DFT results

Within PBEsol+SOC, Zr2Sb (I4/mmm) is found to have a λ of 0.55, a share of the total EPC constant due to the three lowest-frequency phonon branches of 35 %, a superconducting critical temperature Tc of 1.6 K, a superconducting critical temperature Tc (anisotropic calculation) of 1.8 K, a McMillan Tc of 1.9 K and a Tc (Allen-Dynes) of 2.0 K. Within PBEsol+SOC, tetragonal Nb₃Au₂ (I4/mmm) is found to have a λ of 0.48, a share of the total EPC constant due to the three lowest-frequency phonon branches of 27 %, a superconducting critical temperature Tc of 0.87 K, a superconducting critical temperature Tc (anisotropic calculation) of 1.0 K, a McMillan Tc of 1.0 K and a Tc (Allen-Dynes) of 1.0 K. Within DFT (r2SCAN), tetragonal Sc₅Bi₄Te (I4/m) is found to have a λ of 0.16, a share of the total EPC constant due to the three lowest-frequency phonon branches of 7 %, a superconducting critical temperature Tc of 0.00 K, a superconducting critical temperature Tc (anisotropic calculation) of 0.00 K, a Sommerfeld constant γ including the electron-phonon factor (1 + λ) of 8.0 mJ/(K² mol of formula units) and a spin-summed Fermi-level DOS of 0.29 per eV per atom. Within PBEsol+SOC, rhombohedral Ca₂Pt₃Zn (R3̄m) is found to have a λ of 0.19, a share of the total EPC constant due to the three lowest-frequency phonon branches of 32 %, a superconducting critical temperature Tc of 0.00 K, a superconducting critical temperature Tc (anisotropic calculation) of 0.00 K, a Sommerfeld constant γ including the electron-phonon factor (1 + λ) of 5.2 mJ/(K² mol of formula units) and a spin-summed Fermi-level DOS of 0.31 per eV per atom. Within DFT (r2SCAN), orthorhombic Zr₃GaN (Cmcm) is found to have a λ of 0.40, a share of the total EPC constant due to the three lowest-frequency phonon branches of 18 %, a superconducting critical temperature Tc of 0.39 K, a superconducting critical temperature Tc (anisotropic calculation) of 0.41 K, a McMillan Tc of 0.44 K and a Tc (Allen-Dynes) of 0.45 K. orthorhombic NdCoAl₄ (Pmma) was studied in DFT (r2SCAN), where its λ equals 0.26, its share of the total EPC constant due to the three lowest-frequency phonon branches equals 23 %, its SC transition temperature with 4f magnetism ignored equals 0.00 K, its SC transition temperature including gap anisotropy in the absence of 4f moments equals 0.00 K, its Sommerfeld constant γ including the electron-phonon factor (1 + λ) equals 4.2 mJ/(K² mol of formula units) and its spin-summed Fermi-level DOS equals 0.24 per eV per atom. Within DFT (r2SCAN), rhombohedral Zr₃C (R3̄m) is found to have a λ of 0.67, a share of the total EPC constant due to the three lowest-frequency phonon branches of 73 %, a superconducting critical temperature Tc of 3.2 K, a superconducting critical temperature Tc (anisotropic calculation) of 5.3 K, a McMillan Tc of 3.5 K and a Tc (Allen-Dynes) of 3.7 K. In the lab, TaNb2Sn (Pm-3n) shows a superconducting temperature of 16.4 K. Within PBEsol+SOC, tetragonal TaNb₂Sn (P4₂/mmc) is found to have a λ of 1.36, a share of the total EPC constant due to the three lowest-frequency phonon branches of 31 %, a superconducting critical temperature Tc of 14 K, a superconducting critical temperature Tc (anisotropic calculation) of 14 K, a McMillan Tc of 13 K and a Tc (Allen-Dynes) of 15 K. Within DFT-PBEsol, tetragonal ordered Fe₃Ge₀.₅Si₀.₅ (P4/mmm) is found to have an electron-phonon mass enhancement parameter λ of minority-spin carriers of 0.77 and a λtr (minority spin) of 0.76. Within DFT (r2SCAN), cubic Ho₄PdGa₁₂ (Im3̄m) is found to have a λ of 0.30, a share of the total EPC constant due to the three lowest-frequency phonon branches of 15 %, a SC transition temperature with 4f magnetism ignored of 0.00 K, a SC transition temperature including gap anisotropy in the absence of 4f moments of 0.00 K, a Sommerfeld constant γ including the electron-phonon factor (1 + λ) of 11 mJ/(K² mol of formula units) and a spin-summed Fermi-level DOS of 0.20 per eV per atom. Within DFT (r2SCAN), cubic Lu₄Ir₇Ge₆ (Im3̄m) is found to have a λ of 0.22, a share of the total EPC constant due to the three lowest-frequency phonon branches of 6 %, a superconducting critical temperature Tc of 0.00 K, a superconducting critical temperature Tc (anisotropic calculation) of 0.00 K, a Sommerfeld constant γ including the electron-phonon factor (1 + λ) of 15 mJ/(K² mol of formula units) and a spin-summed Fermi-level DOS of 0.30 per eV per atom. Within DFT (r2SCAN), hexagonal WAl₅ (P6₃22) is found to have a λ of 0.16, a share of the total EPC constant due to the three lowest-frequency phonon branches of 18 %, a superconducting critical temperature Tc of 0.00 K, a superconducting critical temperature Tc (anisotropic calculation) of 0.00 K, a Sommerfeld constant γ including the electron-phonon factor (1 + λ) of 2.5 mJ/(K² mol of formula units) and a spin-summed Fermi-level DOS of 0.15 per eV per atom.